1. amorphous SiO2 surface bearing 4.1 OH groups per nm², bis(ethylbenzene)molybdenum adsorbed on a full inhibitor layer of trimethoxy(propyl)silane (bound by Si(nPr)(OMe)3 + H* → SiC5H13O2* + CH4O; 2.8 per nm²), less one molecule per cell,, A = 1.45 nm² per cell: transition-state theory on HSE06-D3(BJ)//r2SCAN+rVV10 (remark: not checked against measurements; one patch of a glass that a learned potential made; the slab has a lower form; with estimated vibrations) molecular desorption activation energy from the local Arrhenius slope at 250 °C 0.82 eV, lg(k_des/s⁻¹), molecular desorption, T = 150 °C 8.7, lg(k_des/s⁻¹), molecular desorption, T = 250 °C 10.6, lg(k_des/s⁻¹), molecular desorption, T = 350 °C 11.8
2. gas-phase reaction MnBr2 → MnBr + Br: r2SCAN-D4//PBE0-D3(BJ) bond dissociation energy at 298 K (as an enthalpy) 380.8 kJ mol⁻¹
3. CH3* on CH2CHCH2-precovered Rh(111), 3.0 CH2CHCH2 nm⁻², in-plane cell area 1.01 nm²: rev-vdW-DF2 shortest interfacial C–Rh bond, adsorbate C to surface Rh 2.09 Å, length of the C–H bond in the adsorbed state 1.10 Å
4. gas-phase reaction SiF3(hmds) → SiF3 + hmds, hmds: bis(trimethylsilyl)amido: PBE0-D3(BJ) (remark: not checked against measurements) bond dissociation energy at 298 K (as an enthalpy) 501.7 kJ mol⁻¹, ΔrS(298 K, 1 bar) 213 J/(mol K)